formula; case; functional; remark; ΔG_rxn at 25 °C [kJ/mol]
aqueous process that converts HF + Ga(OH)₂(OGa(OH)₂(H₂O))(H₂O) to GaF(OH)₂(H₂O) + Ga(OH)₃(H₂O); undissociated molecules at 1 mol/L in pure water, no explicit solvent; ωB97M-V/C-PCM//B3LYP-D4; checked against only a few measurements; 6.8
the aqueous reaction H2O2 + GeH2(GeH3)2 → GeH(OOH)(GeH3)2 + H2; undissociated molecules at 1 mol/L in pure water, no explicit solvent; ωB97M-V/C-PCM//B3LYP-D4; checked against only a few measurements; 10.9